First-principles data

compound	symmetry	case	functional	remark	result
RhAl	Pm-3m, No. 221	Ag impurity, rich limits set by the pure elements or spontaneous vacancies, ignoring other compounds	r2SCAN	this method missed its lab check	equilibrium activation energy of diffusion by Al vacancies, from its most stable site (Rh-rich) 2.70 eV; equilibrium activation energy of diffusion by Al vacancies, from its most stable site (Al-rich) 5.56 eV
Pd interstitial in a-Ru₅₀Zr₅₀	-	relaxed from the largest voids, mean over sites	r2SCAN	a learned potential made the glass	Bader charge of Pd (at rest) -1.21 e; Bader volume of Pd (at rest) 21.1 Å³; magnetic moment of Pd (at rest) 0 μB; distance from Pd to its nearest atom (at rest) 2.64 Å
amorphous In-Zn oxide (In:Zn = 1:5)	-	O atom (bonded to 4 Zn; 3.79 Å from the defect) at interstitial H (charge -1; as a hydroxyl; nearest metals Zn at 2.4 Å, Zn at 2.5 Å, Zn at 2.7 Å, Zn at 2.8 Å and In at 2.8 Å)	HSE06 on r2SCAN geometries	such values missed their lab check; a learned potential made the glass; it may ionize in a larger cell; metals trap two of the electrons, and in HSE06 such forms are almost never as stable as charge +1; includes a lasting rearrangement of the glass	quadrupole coupling C_Q of ¹⁷O 1.39 MHz
bare a-HfO₂	-	etch step *HfF + HF(g) → *HfF-F + H (on 1 O), where F is shared with Hf (HF splitting its H-F bond; once the site has reacted with 1 HF), 1.19 nm² cell	r2SCAN+rVV10	one patch of a glass that a learned potential made	Hf-F distance at the transition state (a bond that the reaction forms) 2.41 Å; F-H distance at the transition state (a bond that the reaction breaks) 1.16 Å; lower bound on the transition state's imaginary frequency 475 cm-1
indium gallium oxide (amorphous, 3 In per 1 Ga)	-	In atom (bonded to 6 O; 3.51 Å from the defect) at an O vacancy (charge +2; the missing O was bonded to 3 In and 1 Ga; nearest metals In at 2.1 Å, Ga at 2.4 Å, In at 2.5 Å, In at 2.7 Å and Ga at 3.3 Å)	r2SCAN	not checked against measurements; a learned potential made the glass; without the cell's charged background, about 0.2 eV higher per unit of positive charge; with the core hole its sign may differ	initial-state In 1s binding-energy shift (relative to its element's mean in the defect-free film) 0.18 eV; initial-state In 1s binding-energy shift (relative to the same atom without the defect) 0.26 eV
ZnSe	-	P_{Zn} defect, charge +1, no free-carrier scattering, 1e20 defects/cm³	PBEsol (partly with r2SCAN force constants) + T-matrix and Boltzmann transport	the same calculation in r2SCAN missed its lab check on dopants that give free carriers; the defect's scattering is probably a little low; from a small supercell, whose images affect the defect strongly	lattice thermal conductivity at 300 K (with only the defect's force-constant change) 8.83 W/(m K)
(0001)-oriented β-Si₃N₄ with 6.0 NH₂ and 6.0 NH surface species per nm²	-	band of the symmetric N-H stretch of hydrogen-bonded NH2 bonded to Si (one mode per cell) at the reacting site after the step N-H* + RuCp2 → N-Ru(C5H5)* + CpH, 1.5 nm² cell	r2SCAN+rVV10	the product may have lower forms	mean length of the stretching bonds 1.014 Å; Cartesian force constant between the bond's two atoms (along the bond) 40.3 eV/Å²; hydrogen-bond length from H to C 2.39 Å
reaction Ni(iPr-dad)* → Ni(CH3CH(CH2)NCHCHNCH(CH3)CH3)* + H* on Al-terminated NiAl(100)	-	iPr-dad: 1,4-diisopropyl-1,4-diazabutadiene	RPBE//rev-vdW-DF2	-	activation barrier from the adsorbed reactant 1.37 eV
zircon-type HfSiO₄	-	Ni_{Hf} defect, charge -1, spin 3/2, about Cs symmetry, nucleus: Ni with 6 O at 1.99 to 2.13 Å, part of the defect and with the most spin	DD-PBE0 on HSE06 geometries	-	net spin on the atom (in its Voronoi cell) 2.206 electrons
antiferrodistortive SrTiO₃	-	Ir_{Ti} defect, charge +1, spin 1, about C1 symmetry, nucleus: Ir with 6 O at 1.88 to 1.98 Å, part of the defect and with the most spin	r2SCAN on HSE06 geometries	transition-metal guests' couplings missed their lab check; some of the distortion may be the host's own; the orbital term is left out, and may be large; the isotropic part lacks core polarization; in a test radical the isotropic part was over 25% off the all-electron value	axial ¹⁹³Ir hyperfine coupling b (A∥ = a + 2b) 8.69 MHz
three-coordinated Si defect (2 × Si, 1 × O neighbors) near the interface of Si(001) with HfSiO₄	-	0.6 Å into the Si from interface 2, the lower (001) face of Si against HfSiO4, total charge 0, reaction: Si• + HCl → Si-Cl + H	HSE06	one path at one site in one model; the released atom ends up bonded, not free; an end point may not be fully relaxed; the path dips below its end; not checked against measurements	reaction energy (final less initial state) -0.27 eV
diamond cubic Si	Fd-3m	Bi on Si's site next to Se on Si's site, charge 0, spin 1/2, about C3v symmetry, nucleus: Si with 3 Si at 2.33 to 2.34 Å and 1 Se at 2.44 Å, with the most spin, mean of 3 alike	r2SCAN on HSE06 geometries	probably depends on the cell's size	net spin on the atom (in its Voronoi cell) 0.110 electrons
Si-O bond-breaking step in wet etching of borosilicate glass (cluster model Si(OH)₃-OB(OH)₃⁻) by aqueous H₂PO₄⁻	-	3 further explicit waters, etchant at 1 mol/L, associative path	B3LYP-D4/C-PCM	this method missed its lab check; continuum solvation is poor at so high a charge	Gibbs energy rise at 25 °C (between the two points that set ωB97M-V's barrier) 70.6 kJ/mol
zinc-blende SiGe	F-43m	Mn on Si's site, an ordered alloy, charge +1, spin 1, about Td symmetry, nucleus: Ge with 4 Si at 2.40 to 2.41 Å, 6.07 Å from the atom with the most spin, mean of 12 alike	HSE06	may be spin-contaminated; the isotropic part lacks core polarization	principal ⁷³Ge hyperfine value (smallest in size) -0.48 MHz; principal ⁷³Ge hyperfine value (middle in size) -0.50 MHz; principal ⁷³Ge hyperfine value (largest in size) 2.00 MHz
bare Ta(110)	-	Si atom (bonded to N and 3 C) of intact adsorbed SiMe3(NMe2), coverage 0.81 per nm²	r2SCAN+rVV10	-	bond length Si-N 1.83 Å; shortest bond length Si-C 1.86 Å; longest bond length Si-C 1.87 Å; height above the adsorbate-free surface's top heavy atom 3.7 Å
the reaction CCHCH2CHCCH2CH2CO* + O* → CCHCH2CHCCHCH2CO* + OH* on Pt(111)	-	-	optB88-vdW//rev-vdW-DF2	not checked against measurements	reaction energy (each species adsorbed separately) 0.10 eV
4H-SiC	P63mc	Ta on Si's site, 4H polytype, charge -1, spin 1, on the quasi-cubic site of Si, about C3v symmetry, nucleus: Ta with 5 C at 2.07 to 2.77 Å, part of the defect and with the most spin	HSE06	transition-metal guests' couplings missed their lab check; much of the isotropic part may be the PAW potential's error; the PAW potential made test molecules' isotropic parts too large; the orbital term is left out, and may be large; the isotropic part lacks core polarization; in a test radical the isotropic part was over 25% off the all-electron value	isotropic ¹⁸¹Ta hyperfine coupling a -196 MHz
amorphous In-Ga-Zn-O (In:Ga:Zn = 5:1:6)	-	O atom (bonded to 2 In and 2 Zn; 3.40 Å from the defect) at interstitial H (charge -1; as a hydroxyl; nearest metals Zn at 2.3 Å, In at 2.5 Å, Ga at 2.8 Å, In at 3.0 Å and Zn at 3.2 Å)	LAK on r2SCAN geometries	such values missed their lab check; a learned potential made the glass; it may ionize in a larger cell; metals trap two of the electrons, and in HSE06 such forms are almost never as stable as charge +1; includes a lasting rearrangement of the glass	quadrupole coupling C_Q of ¹⁷O -2.89 MHz
antimony substituted for silicon at the coincidence interface between silicon-terminated CoSi₂(111) and titanium (0001)	-	one solute atom per 0.86 nm², matched at 7:12 surface cells, rotated by 10.9°, Ti strained by -2.2% and -2.2%	r2SCAN	not checked against measurements; an idealized interface, with no sites tried inside the Ti; the partner has distorted; the fracture surfaces are metastable; the host has moments that may be an artifact; the interface was relaxed in a higher electronic state; the conductor would break within itself first	free-surface segregation energy from a substitutional site in bulk CoSi2 (negative if bound) (solute on the Ti fracture surface) -2.57 eV
reaction Ru(C6H6)(chd)* → Ru(chd)* + C6H6* on Al-terminated RuAl(100) precovered with 4.3 C2H5 per nm²	-	1.61 nm² cell, chd: 1,3-cyclohexadiene	r2SCAN+rVV10//rev-vdW-DF2	the same calculation in rev-vdW-DF2 missed its lab check on clean surfaces' barriers; the barrier may be too high, as the path starts above the reactants' lowest state; the saddle has no imaginary mode on a rigid slab	activation barrier from the adsorbed reactant 1.95 eV; energy of the transition state relative to the gas-phase reactant 1.30 eV
perovskite SrZrO₃ supercell of 8 formula units with 1 Sr vacancy and 1 O vacancy	-	lowest arrangement found, stress-free, space group Pm	DD-PBE0 on r2SCAN+rVV10 geometries	not checked against measurements	computed band gap 4.97 eV
rutile SnO₂	-	Ga_{Sn}-Ga_{Sn}, charge -1, spin 1/2, about Cs symmetry, nucleus: Ga with 6 O at 1.92 to 2.17 Å, part of the defect, 2.17 Å from the atom with the most spin	r2SCAN on HSE06 geometries	-	quadrupole coupling eQVzz/h of ⁶⁹Ga -9.59 MHz; net spin on the atom (in its Voronoi cell) -0.007 electrons
polar Pca2₁ phase of HfO₂ with 6.25 cat.% Sc and compensating vacancies on 1.56% of O sites	-	(111) film at +2% biaxial strain, one quasi-random Hf30Sc2O63 cell, uniform polarization reversal through the tetragonal structure	HSE06 on r2SCAN+rVV10 geometries	not checked against measurements	switching barrier 54.2 meV per formula unit
reaction MoH2Cp2* → MoHCp2* + H* on Mo(110) precovered with 6.8 O per nm²	-	1.75 nm² cell	optB88-vdW//rev-vdW-DF2	the same calculation in rev-vdW-DF2 missed its lab check on clean surfaces' barriers	energy of the transition state less that on the clean surface, both relative to the gas 0.69 eV
indium zinc oxide (amorphous, 1 In per 3 Zn)	-	O atom (bonded to 2 In and 2 Zn; 3.43 Å from the defect) at interstitial H (charge +1; as a hydroxyl; nearest metals Zn at 2.3 Å, Zn at 2.4 Å, Zn at 2.5 Å, Zn at 2.8 Å and In at 3.3 Å)	r2SCAN	such values missed their lab check; a learned potential made the glass; includes a lasting rearrangement of the glass	quadrupole coupling C_Q of ¹⁷O 1.93 MHz; field-gradient asymmetry η 0.43
InN	-	Zr_{In} defect, charge +1, no free-carrier scattering, 1e20 defects/cm³	HSE06 (partly with r2SCAN force constants) + T-matrix and Boltzmann transport	the same calculation in r2SCAN missed its lab check on dopants that give free carriers	mean phonon-defect scattering rate from the mass change alone (0.5 THz) 0.00075 ns⁻¹; mean phonon-defect scattering rate from the mass change alone (1 THz) 0.012 ns⁻¹; mean phonon-defect scattering rate from the mass change alone (1.5 THz) 0.065 ns⁻¹; mean phonon-defect scattering rate from the mass change alone (2 THz) 0.23 ns⁻¹; mean phonon-defect scattering rate from the mass change alone (3 THz) 3.0 ns⁻¹; mean phonon-defect scattering rate from the mass change alone (4 THz) 5.9 ns⁻¹
alpha-Al₂O₃	R-3c, No. 167	Mnᵢ defect, charge +3, 2 unpaired electrons, no free-carrier scattering, 1e20 defects/cm³, 300 K, relaxation-time approximation	r2SCAN + T-matrix and Boltzmann transport	this method missed its lab check on dopants that give free carriers; the defect's scattering is probably a little low; leaves out scattering by the defect's spin or reorientation	phonon frequency (below which 50% of the heat is carried) 3.9 THz; phonon mean free path (below which 50% of the heat is carried) 68 nm
the aqueous cleavage of the Ti-O bond of Ti(OH)3-OTi(OH)3 (a cluster model of TiO2) by HF2⁻	-	4 further explicit waters, etchant at 1 mol/L, a path on which the metal first binds the new group	PBE0-D3(BJ)/SMD//B3LYP-D4	this method missed its lab check; the change with temperature is unreliable; the metal has fewer neighbors than in many solids, so may react far more easily than its film; the metal may hold too few waters; ωB97M-V's barriers on metals are below measured ones; forms with a further bridge, which can be much lower, were left out	log10 of the Eyring rate per bond in s⁻¹ (80 °C, 1 mol/L of etchant) 5.5
clean NiSi(010) (Pnma setting, b the shortest axis)	-	Ti atom (in Br3Ti; bonded to 3 Br, and to 3 Ni and Si of the surface) of reacted TiBr4 (split into Br3Ti (on Ni and Si) and Br (on Si)), coverage 0.89 per nm²	RPBE ΔSCF on r2SCAN+rVV10 geometries	not checked against measurements; the thin slab distorts; the surface is metastable, as it has a lower form; other products may be lower; less sure for a transition metal in a compound	core-level Ti 2p3/2 binding-energy shift (relative to Ti bonded to 4 Br in gaseous TiBr4, after adding the adsorbate-free surface's work function) -4.43 eV
5L MoSe₂ with layer sequence AbA–BcB–CaC–BcB–AbA (bottom to top)	-	sites lettered from the bottom, anions in capitals	r2SCAN+rVV10	not checked against measurements	conduction band minimum relative to the vacuum above (at 0.56 of the way from Γ to K) -4.070 eV; share of the conduction band minimum on layer 1 from the bottom 13 %; share of the conduction band minimum on layer 2 from the bottom 25 %; share of the conduction band minimum on layer 3 from the bottom 24 %; share of the conduction band minimum on layer 4 from the bottom 25 %; share of the conduction band minimum on layer 5 from the bottom 13 %
reaction cyclo[CH(SiCl₃)CHCHCHCH]* → cyclo[CH(SiCl₂)CHCHCHCH]* + Cl* on Si-terminated Mo₅Si₃(110)	-	-	r2SCAN+rVV10//rev-vdW-DF2	not checked against measurements	reaction energy (each species adsorbed separately) -1.20 eV
polar Pca2₁ phase of Hf₀.₅Zr₀.₅O₂ with 6.25 cat.% Sr and compensating vacancies on 3.12% of O sites	-	(001) film at +2% biaxial strain, one quasi-random Hf15Zr15Sr2O62 cell, single domain, axis 1 the long one and 3 along the polarization as counted from fluorite	r2SCAN+rVV10	not checked against measurements	piezoelectric constant e33 -1.98 C/m²; piezoelectric constant e31 -2.49 C/m²; piezoelectric constant e32 -2.14 C/m²; piezoelectric constant e15 -0.64 C/m²; piezoelectric constant e24 0.34 C/m²